Computed values

B3LYP-D4/C-PCM with 12 explicit outer waters predicts that the [Fe(C6H19N4)(OH)(H2O)2]³⁺ complex in water (octahedral, sextet, ligand bound by 3 amine N, protonated at amine N; ligand, in any protonation state: triethylenetetramine) has an average Fe–N(amino) bond distance of 2.200 Å, a mean Fe–O(hydroxo) distance of 1.892 Å, an average Fe–O_w bond distance of 2.082 Å, a no. of H-bonds donated to outer H₂O of 10 and a number of H-bonds accepted from outer-shell waters of 2.